DFT results

With HSE06, we obtain for a (101) surface slab of Zn3Au2Ni (film thickness ~9 Å, plane indexed on the ordered lattice, Ag replacing the outermost Au atoms) a calculated E_gap of 0.0 eV.
With SevenNet-0 (machine-learned potential), we obtain for VZnO3(001) surface [Pnma] (7.5 Å thick film) a surface energy of 0.8 J/m².
With HSE06, we obtain for the (110) surface of ZrRuSb [F-43m] (19.9 Å film) a calculated E_gap of 0.0 eV.
With r²SCAN, we obtain for AlAu2Ba6(100) surface [Fmmm] (5.7 Å thick film) an average nearest-neighbor distance of 3.264 Å, a film thickness measured between the outermost atomic centers of 3.133 Å and a minimum distance between any two atoms of 3.191 Å.
Calculations on SnGa2I6 [R3] with r2SCAN+D3(BJ) (remark: doubtful) yield an effective mass of electrons of 0.88 m_e.
With BLYP, we obtain for the (100) surface of Ca2Pt2Pd2P3 [I-4m2] (8.2 Å film) (remark: doubtful: it includes the strain energy of another functional's geometry) a surface energy of 0.8 J/m².
With HSE06, we obtain for Pb3Zn2S5 [C2/m] a calculated E_gap of 1.4 eV.
Calculations on GaSiO3 [P-31m] with HSE06 yield an average volume per atom of 11 Å3/atom.
Calculations on Mg substituting for Ag in Y5Rh2Ag [Fmmm] (1 in 4) with HSE06 yield a density of states within about 0.4 eV of the Fermi energy of 0.720 states/eV per atom.
With N12-SX, we obtain for a chlorine atom occupying a fluorine lattice site (Cl_F) in NiCrF6 [R-3] (on 1 of 24 sublattice sites) a calculated E_LUMO − E_HOMO of 1.933 eV, a total magnetic moment per cell of 0.000 μB and a largest on-site spin moment of 1.785 μB.
Calculations on Zn6Pt3Sr2(10-10) surface [P-62m] (6.7 Å thick film) with r2SCAN+SOC (remark: doubtful) yield a density of states within about 0.2 eV of the Fermi energy of 0.402 states/eV per atom.
Calculations on Al4Co2Ir [R-3m] with TM yield a density of states within about 0.2 eV of the Fermi energy of 0.615 states/eV per atom.
Calculations on As substituting for Sb in Y2SbTe [P4/mmm] (1 in 8) with r²SCAN (remark: doubtful) yield a density of states within about 0.4 eV of the Fermi energy of 0.353 states/eV per atom.
With r²SCAN, we obtain for a strontium atom occupying a barium lattice site (Sr_Ba) (next to 6 Ba, 3 Pt and 4 Si) in PtBa2Si [Amm2] (on 1 of 16 sublattice sites) a length of lattice vector a of 4.517 Å, a unit-cell parameter b of 5.113 Å, a c of 10.81 Å, an avg. dopant–NN distance (13 neighbors) of 3.701 Å and a volumetric strain based on volume per atom of -0.570 %.
Calculations on Y2CI2 [R-3m] with rVV10 yield a harmonic mean of the directional hole effective masses of 0.432 m_e, a G_VRH of 22.28 GPa, a Young's modulus (Voigt–Reuss–Hill average) of 56.40 GPa, an elastic stiffness coefficient c11 of 114.1 GPa and an elastic stiffness coefficient c12 of 33.28 GPa.
Calculations on the (100) surface of Cd2HgTe3 [Pmn21] (9.2 Å film) with optB88-vdW (remark: doubtful: it includes the strain energy of another functional's geometry) yield a surface energy of 0.3 J/m².